spinel AlV₂O₄ (space group No. 227); r²SCAN; max. atomic moment 1.77 Bohr magnetons; net magnetization 0.00 T; modulus of the electron spin polarization P(EF) 0.0 %
NdCr₂AsO (space group No. 141); r²SCAN; cell volume per atom 17.3 Å³ per atom